First-principles data

With HSE06-D3(BJ)//r2SCAN+rVV10, we obtain for the ligand transfer F* + B(CH3)3 → CH3* + BF(CH3)2, which hands CH3 to a top Hf atom (originally bonded to 5 F and 1 O) on amorphous HfO2 with 6.7×10¹⁴ F atoms/cm² (1.19 nm² cell) (remark: r2SCAN+rVV10 missed its lab check on barriers; a lower path may exist; one patch of a glass that a learned potential made; the surface is metastable, as it has a lower form) a forward activation barrier starting from the adsorbed reactant of 1.07 eV, a transition-state energy relative to the separated reactants of 0.38 eV, a reverse barrier height referenced to the adsorbed products of 0.17 eV and a max_(i<j) (Ej − Ei) along the reaction path, including desorption of 1.34 eV.
Calculations on the reaction O-SiCl3* + H2 → O-SiHCl2* + HCl (co-reactant's ligand exchange; following O-H* + SiCl4 → O-SiCl3* + HCl; the grafted Si is bonded to one O of the surface) on α-cristobalite SiO2(101) with 4.9 single silanols per nm² (1.63 nm² cell) with r2SCAN+rVV10 (remark: not checked against measurements) yield a pre-reaction adsorption energy (negative = energetically favorable) of -0.07 eV, an energy of the separated products relative to the separated reactants of 0.95 eV, a final-state energy with the by-product desorbed, referenced to the isolated reactants (best site found) of 0.87 eV, a net energy change for adsorption plus surface reaction, starting from separated reactants and excluding product desorption of 0.71 eV and a desorption energy E_des of the gaseous product of 0.25 eV.
Calculations on the band of the symmetric N-H stretch of NH2 bonded to Ge (one mode per cell) at the reacting site after the step NH3(g) → NH2* + H* (at neighbouring atoms of two dimers in one row (bare Ge and bare Ge)) on clean 2×1-reconstructed Si(001) surface (2.4 nm² cell) with r2SCAN+rVV10 (remark: the product may have lower forms) yield a mean bond distance of the stretching bonds of 1.016 Å and a longitudinal Cartesian force constant between the bonded atoms of 40.9 eV/Å².